First-principles data

[DFT (r2SCAN)] Ba2Ir3As4 [Fmmm]: mean Bader basin volume V_Bader of Ba = 26.4 Å^3, mean Bader basin volume V_Bader of Ir = 20.3 Å^3, mean Bader basin volume V_Bader of As = 24.8 Å^3